{"compound": "InGeBi", "space_group": "Cm", "method": "PET-OMat-S (machine-learned potential)", "volume [Å^3/atom]": 27.7}
{"compound": "Zr2In2C", "space_group": "R-3m, No. 166", "method": "r2SCAN+SOC", "volume [Å^3/atom]": 20.2}